Calculated properties

Formula  Symmetry  System  Method  Longest Sn–X distance (X = first-shell neighbor) [angstrom]  (V − V0)/V0 [%]
orthorhombic In2SnTeO8  Cmmm  at a pressure of 2 GPa  hybrid DFT (HSE06)  2.137  -1.126